Computed values

compound  space group  system  functional  remark  highest optical phonon frequency at Γ [cm-1]
InHgBi2P2  Pm  on the lattice of InHgBi2As2  PET-OMat-S (machine-learned potential)  without LO-TO splitting  209
Pb$_{9}$Te$_{2}$Se  No. 12  -  r²SCAN  without LO-TO splitting  122
TlGeP  No. 156  -  r²SCAN  without LO-TO splitting  351
LiIrTe2  P63/mmc  -  vdW-DF3-opt2  without LO-TO splitting  240
BiLi$_{2}$CsBr$_{6}$  No. 148  +1% biaxial strain in the (10-10) plane, other dimensions held  GGA-PBEsol  without LO-TO splitting  251
GeTiO$_{4}$  No. 9  on the lattice of GeSiO4  r²SCAN  without LO-TO splitting  1024
LaSi$_{2}$NbO$_{8}$  No. 119  -  PET-OMat-S (machine-learned potential)  without LO-TO splitting  1004
Ga$_{2}$Au$_{2}$CaSr  No. 164  -  SevenNet-0 (machine-learned potential)  without LO-TO splitting  174
Mg$_{2}$Cd$_{3}$STe$_{4}$  No. 44  -  PET-OMAD-S (machine-learned potential)  without LO-TO splitting  284
Hf6PtAl2  P-62m  -3% biaxial strain in the (11-20) plane  GGA-PBEsol  without LO-TO splitting  337
TaTi$_{3}$Se$_{6}$Te$_{2}$  No. 10  -  r²SCAN+rVV10  without LO-TO splitting  314
HgLiNaF$_{6}$  No. 149  -  HSE  without LO-TO splitting  460
Sn$_{2}$TiC$_{3}$  No. 186  -  PET-MAD-S 1.6+D3(BJ) (machine-learned potential)  without LO-TO splitting  707
AlIn$_{4}$CuTe$_{8}$  No. 111  -  r²SCAN  without LO-TO splitting  311
MgTi2Mo  P4/mmm  -  GGA-PBEsol  without LO-TO splitting  291
Pd$_{4}$TaMg$_{3}$  No. 123  -  GGA-PBEsol  without LO-TO splitting  298